Mg5Se2Te3 in R3m by r2SCAN meta-GGA => hole effective mass (harmonic mean over directions) 0.582 m_e
Ca₂ZnPtN in P4/mmm by DFT (PBEsol) => mean atomic volume 17.6 Å3/atom
Mo₂SiP in P4mm by DFT (PBEsol) => bulk resistivity at room temperature 16.2 μΩ cm
In₂Al₅As₄P₃ in R3m, (0001)-plane biaxial strain: +0.5% by r2SCAN meta-GGA => static relative permittivity 10.9